{"formula": "La6FeAu2", "sg": "No. 14", "xc": "r²SCAN", "d_NN(La–Fe) [Å]": 2.61, "d_NN(La–Au) [Å]": 3.11}
{"formula": "Ba2Ag3Ga5", "sg": "No. 72", "xc": "r²SCAN", "nearest-neighbour Ga–Ga distance [Å]": 2.61, "d_NN(Ag–Ga) [Å]": 2.68, "d_NN(Ba–Ga) [Å]": 3.47}
{"formula": "NiZnSn", "sg": "F-43m", "xc": "r²SCAN", "d_NN(Ni–Sn) [Å]": 2.55, "d_NN(Ni–Zn) [Å]": 2.55}
{"formula": "C14H8N2O4", "sg": "No. 7", "xc": "r2SCAN+rVV10", "d_NN(H–O) [Å]": 1.07, "d_NN(C–H) [Å]": 1.08, "d_NN(C–O) [Å]": 1.21, "d_NN(C–N) [Å]": 1.34, "nearest-neighbour C–C distance [Å]": 1.38}
{"formula": "Ti3Mo2Pt", "sg": "No. 123", "xc": "r²SCAN", "d_NN(Ti–Mo) [Å]": 2.70, "d_NN(Ti–Pt) [Å]": 2.75}
{"formula": "Cr4GaSnN2", "sg": "No. 187", "xc": "r²SCAN", "d_NN(Cr–N) [Å]": 1.99, "d_NN(Cr–Ga) [Å]": 2.71, "d_NN(Cr–Sn) [Å]": 2.85}
{"formula": "Sr5In9", "sg": "No. 166", "xc": "r²SCAN", "nearest-neighbour In–In distance [Å]": 3.01, "d_NN(Sr–In) [Å]": 3.29}
{"formula": "La2Mo3O12", "sg": "C2/c", "xc": "r²SCAN", "d_NN(Mo–O) [Å]": 1.74, "d_NN(La–O) [Å]": 2.46}